DFT results

Calculations on Tl6Al5GaS3Se9 (P31m) with r2SCAN+D3(BJ) yield an enthalpy of mixing ΔH_mix from the P3m1 end members Tl2Ga2SSe3 and Tl2Al2SSe3 of -2.861 meV/atom.